DFT results

DFT (PBEsol) predicts that the (11-20) surface of B3AlN4 in P3m1 (5.4 Å film) has a surface formation energy of 0.58 J/m^2.

DFT (PBEsol) gives a (010) surface slab of ditantalum pentoxide (approx. thickness 13 Å, S instead of the outermost O) a density of electronic states g(E) within roughly 0.2 eV on either side of the Fermi level of 0.558 states/eV per atom.